Computed values

Q: What does r²SCAN+rVV10 give for tetragonal LaCaN (P4/nmm, #129)?
A: The total magnetic moment per atom is 0.12 μ_B/atom.

Task: estimate the r²SCAN result for orthorhombic AlFe$_{6}$Si$_{5}$ (Immm, #71).
Answer: total magnetic moment per atom 0.00 μ_B/atom

Q: What does r²SCAN give for NbFe2Pt3 (P4/mmm)?
A: The total magnetic moment per atom is 0.00 μ_B/atom.

Q: What does r²SCAN+U+rVV10 give for triclinic WNaF$_{6}$ (P-1, #2)?
A: The total magnetic moment per atom is 0.00 μ_B/atom.